Calculated properties

| crystal | symmetry | case | method | remark | result |
|---|---|---|---|---|---|
| hydroxyl-terminated α-Al$_2$O$_3$(0001) at a bridging OH coverage of 15.3 nm⁻² | - | Zr atom (in Cl3Zr; bonded to 3 Cl, and to 3 O of the surface) of the adsorbed product of the step O-H* + ZrCl4 → O-ZrCl3* + HCl, coverage 0.73 × 10¹⁴ cm⁻² | HSE06 ΔSCF on r²SCAN+rVV10 geometries | not checked against measurements; the product may have lower forms; less sure for a transition metal in a compound | Zr 3d5/2 CLS relative to Zr coordinated to 4 Cl in an isolated ZrCl$_4$ molecule -3.03 eV |
| zinc blende SiGe | - | Si-site Ga (Ga$_\text{Si}$), an ordered alloy, charge -1, atom: Ge with 3 Si at 2.39 Å and 1 Ga at 2.41 Å, 2.4 Å from the defect | r²SCAN ΔSCF | such values missed their lab check; one k-point can split like atoms by about 0.3 eV | Ge 2p binding energy shift with respect to the pristine bulk -0.62 eV; initial-state Ge 2p binding-energy shift with respect to the pristine crystal -0.60 eV; final-state relaxation contribution to the Ge 2p BE shift from the perfect-lattice value -0.02 eV |
| SiH$_2$OC(CH$_3$)(CHC(CH$_3$)(O))(ads) → SiHOC(CH$_3$)(CHC(CH$_3$)(O))(ads) + H(ads) on Ru(0001) | - | - | rev-vdW-DF2 | this method missed its lab check | activation barrier relative to the adsorbed reactant 0.04 eV |
| amorphous multicomponent oxide with In, Ga and Zn cations in a mole ratio of 4:2:3 | - | O atom (bonded to 1 In and 3 Zn; 3.90 Å from the defect) at an O vacancy (charge +2; the missing O was bonded to 3 In and 1 Ga; nearest metals In at 2.0 Å, In at 2.4 Å, In at 2.7 Å, Ga at 2.9 Å and In at 3.2 Å) | HSE06 on r²SCAN geometries | such values missed their lab check; a learned potential made the glass | ¹⁷O NMR quadrupolar coupling parameter C_Q -2.10 MHz |
| cleavage of the Si–O bond by aqueous H$_2$F$_3$⁻ in the SiF$_3$-OSi(OH)$_3$ cluster model of SiO$_2$ | - | 3 additional explicit water molecules, 1 M etchant, associative mechanism | r²SCAN-D4/SMD//B3LYP-D4 | this method missed its lab check; the change with temperature is unreliable | log10 of the Eyring rate constant per bond (s⁻¹) at 80 °C and 1 M etchant 9.5 |
| symmetrical tilt grain boundary (11$\bar{2}$7)[1$\bar{1}$00] in hcp titanium | - | - | r2SCAN | not checked against measurements; r2SCAN puts another bulk phase lower; a lower structure may exist; the work of separation may be too high; may not be converged; the cut leaves faces that lie above the crystal's plain ones; may depend on the cell's size; the boundary is a wide layer | work of separation, W$_{sep}$ 3.56 J/m^2 |
| NiLuB$_4$ | Pbam | r2SCAN-relaxed structure, c < a < b | LAK + Boltzmann transport with a constant mean free path | the same calculation in r2SCAN missed its lab check; the mean Hall coefficient's sign depends on the scattering that is assumed; so anisotropic that a polycrystal's value can lie far from the mean | weak-field ordinary Hall coefficient at 295 K with the magnetic field along the a axis -3.38 ×10⁻¹⁰ m³/C; ordinary Hall coefficient R$_0$ at 295 K in a weak field parallel to b (negative for electron-like carriers) -3.59 ×10⁻¹⁰ m³/C; low-field ordinary R$_H$ (295 K, H ∥ c) 3.32 ×10⁻¹⁰ m³/C; ordinary Hall coefficient R$_0$ in the weak-field limit at 295 K, averaged over directions (negative for electron-like carriers) -1.22 ×10⁻¹⁰ m³/C |
| bare (101) surface of anatase TiO$_2$ | - | C atom (bonded to 3 H and O) of intact adsorbed MeOH, coverage 0.86 × 10¹⁴ cm⁻² | r²SCAN+rVV10 | - | bond length d(C-H) 1.09 angstrom; bond length d(C-O) 1.44 angstrom; height above the topmost non-hydrogen atom of the adsorbate-free surface 2.2 angstrom |
| free pair of neutral strontium and rhenium atoms | - | lowest electronic state found, head-on collision, vs. center-of-mass energy | scalar-relativistic Hartree-Fock | not checked against measurements; lacks spin-orbit coupling, which matters here | r$_{min}$ at 3 eV 2.364 angstrom; r$_{min}$ at 10 eV 1.811 angstrom; r$_{min}$ at 30 eV 1.496 angstrom; r$_{min}$ at 100 eV 1.196 angstrom |
| bare Mo(110) | - | O atom (bonded to H and C, and to Mo of the surface) of intact adsorbed HCOOH, coverage 0.89 per nm² | r²SCAN ΔSCF on r²SCAN+rVV10 geometries | not checked against measurements | O 1s CLS with the bare substrate's work function added, vs. gaseous HCOOH (O site bonded to H and C) -2.94 eV; initial-state part of the O 1s shift (relative to O bonded to H and C in gaseous HCOOH, after adding the adsorbate-free surface's work function) 0.59 eV; final-state (screening) part of the O 1s shift (relative to O bonded to H and C in gaseous HCOOH, after adding the adsorbate-free surface's work function) -3.53 eV |
| P42/nmc Hf$_{0.5}$Zr$_{0.5}$O$_2$ containing 3.12 cation% Al, 3.12 cation% Y and compensating vacancies on 1.56% of O sites | - | cell and ions relaxed to zero stress, single Hf$_{15}$Zr$_{15}$AlYO$_{63}$ SQS cell | PBEsol | not checked against measurements | short lattice constant of the pseudocubic cell 5.066 angstrom; pseudocubic lattice parameter b$_{pc}$, with a$_{pc}$ ≤ b$_{pc}$ ≤ c$_{pc}$ 5.067 angstrom; largest pseudocubic lattice parameter 5.167 angstrom |
| OH-terminated α-cristobalite SiO$_2$(101) with 4.9 single Si-OH groups per nm² | - | band of the rock of CH2 bonded to C and Si (mixed with the rock of CH3 bonded to C; rock of CH2 bonded to two C; one mode per cell) at the reacting site after the step O-H* + Si(nPr)Cl3 → O-Si(nPr)Cl2* + HCl, supercell cross-section 1.6 nm² | PBEsol | such values missed their lab check in r2SCAN+rVV10; the product may have lower forms | harmonic vibrational wavenumber ν̃ 783 cm^-1 |
| 4-layer stack of BN in Ab Bc Ab Bc stacking | - | bottom-up stacking notation, uppercase anions | rev-vdW-DF2 | not checked against measurements | average electrostatic potential at the atoms of layer 2 relative to those of layer 1 (layers numbered from the bottom) 156.9 mV; average electrostatic potential at the atoms of layer 3 relative to those of layer 2 (layers numbered from the bottom) -130.2 mV; average electrostatic potential at the atoms of layer 4 relative to those of layer 3 (layers numbered from the bottom) 102.9 mV |
| gaseous P2H4 | - | name: diphosphane | CCSD(T)//ωB97X-D3(BJ) | not checked against measurements | IP_ad 8.81 eV |
| the aqueous conversion of [Sn(C2O4)(OH)2(H2O)2] (octahedral, singlet, ligand bound by 2 carboxyl O) to [Sn(C2O4)(OH)2(H2O)3] (pentagonal bipyramidal, singlet, ligand bound by 2 carboxyl O) | - | balanced by liquid water; ligand, in any protonation state: oxalate | ωB97M-V/SMD//B3LYP-D4 with 12 explicit outer waters and a learned potential's vibrations | not checked against measurements; unsure by about 10 kJ/mol | ΔG° at 25 °C 26.0 kJ/mol |
| 4H-carborundum | - | F–vacancy defect pair (F$_\text{C}$–v$_\text{Si}$), 4H polytype, charge +2, spin 3/2, on the hexagonal site of Si and the quasi-cubic site of C, about Cs symmetry, nucleus: Si with 4 C at 1.84 to 1.89 Å, 1.84 Å from the atom with the most spin | HSE06 | a state with opposed spins is lower; not HSE06's ground state; the isotropic part lacks core polarization | isotropic HFCC of ²⁹Si 11.8 MHz; ²⁹Si anisotropic HFCC A$_{aniso}$ (A∥ = A$_{iso}$ + 2A_aniso) 0.28 MHz |
| amorphous Ta2O5 | - | reaction Ta-O + NH3 → Ta-NH2 + H-O of one molecule with one Ta-O bond, at one 2.04 Å bond picked for a low transition state, with the attacked Ta bonded to 6 O, and the leaving O to 2 Ta at an angle of 159° to the bond | r²SCAN on r²SCAN+rVV10 geometries | barely checked against measurements; a learned potential made the glass; other bonds change too; probably about 0.2 eV too low, to judge by coupled cluster on molecules; the search is unsure in glasses with a metal; the attacked bond doesn't fully break; includes a lasting rearrangement of the glass; a higher saddle may lie on the way | TS energy (relative to the isolated molecule and bare glass) 0.27 eV |
| m-zirconium(IV) oxide | - | Zr-site As (As$_\text{Zr}$), charge 0, spin 1/2, about C1 symmetry, nucleus: O with 1 As at 2.15 Å and 3 Zr at 2.18 to 2.33 Å, 2.15 Å from the atom with the most spin | DD-PBE0 on HSE06 geometries | this charge is never the stable one | ¹⁷O isotropic hyperfine coupling constant -56.4 MHz; ¹⁷O anisotropic hfi parameter (A∥ − a)/2 -27.8 MHz; ¹⁷O nuclear quadrupole coupling e²Qq/h -3.87 MHz; net unpaired spin inside the atomic Voronoi polyhedron 0.175 electrons |
| crystalline HfF$_4$ | C2/c | etch reaction HfF4(s) + 2 CO(g) → HfF4(CO)2(g) | ωB97M-V//r²SCAN+rVV10 | only r2SCAN+rVV10 has a lab check's verdict | overall reaction energy per atom removed 2.21 eV |
| amorphous multicomponent oxide with In, Ga and Zn cations in a mole ratio of 2:3:1 | - | O atom (bonded to 2 In and 1 Ga; 3.78 Å from the defect) at interstitial H (charge +1; as a hydroxyl; nearest metals Ga at 2.4 Å, In at 2.4 Å, Zn at 2.5 Å, Ga at 2.6 Å and Ga at 2.9 Å) | r2SCAN | such values missed their lab check; a learned potential made the glass; the sign means little, as η is near 1 | ¹⁷O NMR quadrupolar coupling parameter C_Q 4.30 MHz; asymmetry parameter of the nuclear quadrupole interaction 0.94 |
| gas-phase dissociative electron attachment e⁻ + TaF5(NCMe) → TaF4(NCMe) + F⁻ | - | NCMe: acetonitrile | PBE0-D3(BJ)//ωB97X-D3(BJ) | not checked against measurements | thermochemical threshold at 0 K 2.85 eV |
| bixbyite In2O3 | Ia-3 | N on O's site, charge +2, C1 symmetry, local vibrational mode: the only one, mainly a stretch of O-N | PBEsol at r²SCAN's lattice | its lab check passed, but had no case like this | ω$_{harm}$ 966 cm^-1 |
| beta-gallium sesquioxide | - | N–H defect pair (N$_\text{O}$–H$_\text{i}$), global-minimum configuration found for each charge state | HSE06 | the pair may not be bound; a charge isn't stable at this strain; not checked against measurements | ΔE$_{form}$ (-2% biaxial strain, (001) plane, q = +2, E$_F$ at VBM) 499 meV |
| gaseous MoCl5(NiPr2) | - | - | PBE0-D3(BJ) | - | molecular dipole moment 6.82 D; HOMO level -7.96 eV; calculated HOMO-LUMO separation 2.99 eV; E$_{ZPVE}$ 534.3 kJ/mol; standard molar entropy S°_m(298 K) 583 J/(mol K); harmonic IR peak position of the most intense band 368 cm^-1 |
| free-standing HfO$_2$ slab (parent phase: antipolar orthorhombic Pbca, orientation: (010), cation layers: 6) | - | indexed using lattice parameters 10.0, 5.2 and 5.0 Å, applied biaxial strain of -1.5%, nothing adsorbed | r²SCAN+rVV10 | not checked against measurements; the k-mesh can miss a band edge | χ (bulk CBM, two-surface average) 3.51 eV |
| melt-quenched amorphous InGaZnO$_4$ (quench rate 270 K/ps) | - | O atom (bonded to 1 In and 2 Ga at 1.78 to 2.11 Å), defect-free, melt-quenched sample 5 | LAK on r²SCAN geometries | such values missed their lab check; a learned potential made the glass | ¹⁷O NMR quadrupolar coupling parameter C_Q 5.04 MHz |
| gas-phase reaction Si(CH3)3(NHSi(CH3)3) + Si(OH)3(Si(OH)3) → Si(CH3)3(Si(OH)3) + Si(CH3)3(NHSi(OH)3) | - | second reactant: a molecular model of an oxygen vacancy, which is an Si-Si bond; surface modeled: silica | PW6B95-D3(BJ)//ωB97X-D3(BJ) | not checked against measurements | reaction enthalpy ΔH$_r$ (298 K) -17.0 kJ/mol |
| thermal ALD of NiSi2 on Si-terminated NiSi2(111) from Ni(CH2CHCH2)2, then Si2H6 | - | doses: 10 Pa for 2 s then 100 Pa for 10 s, with 5 s purges | a mean-field microkinetic model on RPBE//rev-vdW-DF2 (worse than guessing on published processes) | this model missed its lab check; growth from the precursor alone may be false; the model has no sink for the precursor's carbon, so any that stays limits growth; saturation is unsure, as dense layers rebuild the surface; unlimited, CVD-like growth from an endless supply of gas, off the film's composition, with solid C favoured | net Ni growth per cycle at 300 °C 12 atoms/nm²; net Si growth per cycle at 300 °C 0.00 atoms/nm² |
| gas-phase reaction InCl2(acac) → InCl2 + acac | - | acac: acetylacetonato | a collision-limit estimate on CCSD(T)//PBE0-D3(BJ) | not checked against measurements | log10 of an upper bound on the high-pressure rate constant in s⁻¹ at 200 °C -19.6; log10 of an upper bound on the high-pressure rate constant in s⁻¹ at 300 °C -12.5; log10 of an upper bound on the high-pressure rate constant in s⁻¹ at 400 °C -7.6 |
| gaseous W(CO)4(NCMe)⁻ | - | doublet, anion of: (acetonitrile)tetracarbonyltungsten | ωB97X-D3(BJ) | - | ZPE correction 2.151 eV |
| Al$_2$SiO$_5$ glass | - | one H2O molecule, transition-state structure in a ring of 3 Al, 4 Si and 7 O atoms at the bottleneck of a single cell, with a closest contact of 1.71 Å (H–O), centered 1.45 Å from the nearest atom in the unperturbed amorphous network | r²SCAN+rVV10 | a learned potential made the glass; for the intact gas, which may also react with the glass | 7th largest harmonic wavenumber of the guest species with the host immobilized 470 cm^-1; 8th largest harmonic wavenumber of the guest species with the host immobilized 340 cm^-1 |
| gas-phase dissociative ionization e⁻ + AlMe(acac) → AlMe⁺ + acac + 2 e⁻ | - | acac: acetylacetonato | B2GP-PLYP-D3(BJ)//ωB97X-D3(BJ) | not checked against measurements | thermochemical threshold at 0 K 11.85 eV |